crystal  system  method  remark  result
Ti in place of one Al atom in the top plane of the Al/Ni-terminated NiAl(110) surface  -  rev-vdW-DF2  -  height of Ti relative to the top atomic plane of the clean surface 0.03 Å; Ti off-centering distance 0.03 Å; d_min(Ti–Ni) 2.52 Å; d_min(Ti–Al) 2.89 Å; QTAIM charge of Ti 1.19 e; maximum displacement of the host atoms 0.07 Å
Ti in place of one Al atom in the top plane of the Al/Sc-terminated Al3Sc(111) surface  -  rev-vdW-DF2  not fully relaxed; magnetic, but relaxed without spin  height of Ti relative to the top atomic plane of the clean surface -0.06 Å; Ti off-centering distance 0.09 Å; d_min(Ti–Al) 2.88 Å; d_min(Ti–Sc) 2.90 Å; QTAIM charge of Ti 0.53 e; maximum displacement of the host atoms 0.07 Å
Ni/Si-terminated NiSi(111) with one Ni atom 0.3 Å below the surface replaced by Ti  b < a < c setting, Ti relaxes off-site  rev-vdW-DF2  -  height of Ti relative to the top atomic plane of the clean surface -0.45 Å; Ti off-centering distance 1.34 Å; d_min(Ti–Si) 2.46 Å; d_min(Ti–Ni) 2.78 Å; QTAIM charge of Ti 1.17 e; maximum displacement of the host atoms 1.01 Å
Ti in place of one Si atom 4.4 Å below the Co/Si-terminated CoSi(100) surface  -  rev-vdW-DF2  -  height of Ti relative to the top atomic plane of the clean surface -4.33 Å; Ti off-centering distance 0.09 Å; d_min(Ti–Co) 2.40 Å; d_min(Ti–Si) 2.70 Å; QTAIM charge of Ti 1.23 e; maximum displacement of the host atoms 0.18 Å
Ti_Si defect in the topmost plane of the Si-terminated (011) surface of PtSi  indexed with b < a < c  rev-vdW-DF2  magnetic, but relaxed without spin  height of Ti relative to the top atomic plane of the clean surface 0.14 Å; Ti off-centering distance 0.18 Å; d_min(Ti–Pt) 2.56 Å; d_min(Ti–Si) 2.79 Å; QTAIM charge of Ti 1.30 e; maximum displacement of the host atoms 0.06 Å
one Ti dopant at a first-layer Pt lattice site of the Pt(111) slab  -  rev-vdW-DF2  -  height of Ti relative to the top atomic plane of the clean surface -0.13 Å; Ti off-centering distance 0.13 Å; d_min(Ti–Pt) 2.64 Å; QTAIM charge of Ti 1.52 e; maximum displacement of the host atoms 0.07 Å
one Ti dopant at a first-layer Ru lattice site of the Ru(10-10) slab  -  rev-vdW-DF2  -  height of Ti relative to the top atomic plane of the clean surface 0.10 Å; Ti off-centering distance 0.10 Å; d_min(Ti–Ru) 2.63 Å; QTAIM charge of Ti 1.19 e; maximum displacement of the host atoms 0.07 Å
Ti in place of one Ni atom in the top plane of the Ni-terminated δ-Ni2Si(100) surface  axes b < a < c  rev-vdW-DF2  -  height of Ti relative to the top atomic plane of the clean surface 0.25 Å; Ti off-centering distance 0.27 Å; d_min(Ti–Si) 2.50 Å; d_min(Ti–Ni) 2.54 Å; QTAIM charge of Ti 1.16 e; maximum displacement of the host atoms 0.28 Å
Ti substituting for one Cu atom at a depth of 3.5 Å in Al-terminated θ-CuAl2(001)  -  rev-vdW-DF2  -  height of Ti relative to the top atomic plane of the clean surface -3.37 Å; Ti off-centering distance 0.10 Å; d_min(Ti–Cu) 2.50 Å; d_min(Ti–Al) 2.66 Å; QTAIM charge of Ti 0.55 e; maximum displacement of the host atoms 0.17 Å
Ti in place of one Si atom 2.1 Å below the Sc-terminated ScSi(010) surface  axes c < a < b, Ti relaxes off the site  rev-vdW-DF2  a host atom moved far off its site  height of Ti relative to the top atomic plane of the clean surface -1.36 Å; Ti off-centering distance 1.04 Å; d_min(Ti–Si) 2.51 Å; d_min(Ti–Sc) 2.76 Å; QTAIM charge of Ti 0.01 e; maximum displacement of the host atoms 1.42 Å
Al-terminated Al3Ti(110) surface with one Al atom at 1.1 Å depth replaced by Ti  -  rev-vdW-DF2  -  height of Ti relative to the top atomic plane of the clean surface -1.32 Å; Ti off-centering distance 0.22 Å; shortest distance from the Ti atom to another Ti atom 2.75 Å; d_min(Ti–Al) 2.81 Å; QTAIM charge of Ti 0.65 e; maximum displacement of the host atoms 0.11 Å
one Ti dopant at a first-layer Rh lattice site of the Rh(100) slab  -  rev-vdW-DF2  -  height of Ti relative to the top atomic plane of the clean surface 0.01 Å; Ti off-centering distance 0.01 Å; d_min(Ti–Rh) 2.61 Å; QTAIM charge of Ti 1.29 e; maximum displacement of the host atoms 0.04 Å
Ti_Si defect in the topmost plane of the Si-terminated (110) surface of Mo3Si  -  rev-vdW-DF2  -  height of Ti relative to the top atomic plane of the clean surface 0.23 Å; Ti off-centering distance 0.23 Å; d_min(Ti–Mo) 2.66 Å; QTAIM charge of Ti 0.78 e; maximum displacement of the host atoms 0.09 Å
Al/Co-terminated CoAl(110) with one Al atom 2.1 Å below the surface replaced by Ti  -  rev-vdW-DF2  -  height of Ti relative to the top atomic plane of the clean surface -2.04 Å; Ti off-centering distance 0.08 Å; d_min(Ti–Co) 2.36 Å; d_min(Ti–Al) 2.85 Å; QTAIM charge of Ti 1.19 e; maximum displacement of the host atoms 0.04 Å
(112) slab of tetragonal MoSi2 with one Ti atom substituted at the Mo site 1.1 Å below its Si-terminated surface  -  rev-vdW-DF2  -  height of Ti relative to the top atomic plane of the clean surface -1.02 Å; Ti off-centering distance 0.13 Å; d_min(Ti–Si) 2.51 Å; QTAIM charge of Ti 1.08 e; maximum displacement of the host atoms 0.16 Å
Si-terminated TaSi2(10-12) surface with one Si atom at 4.2 Å depth replaced by Ti  -  rev-vdW-DF2  -  height of Ti relative to the top atomic plane of the clean surface -4.04 Å; Ti off-centering distance 0.19 Å; d_min(Ti–Si) 2.63 Å; d_min(Ti–Ta) 2.70 Å; QTAIM charge of Ti 1.02 e; maximum displacement of the host atoms 0.22 Å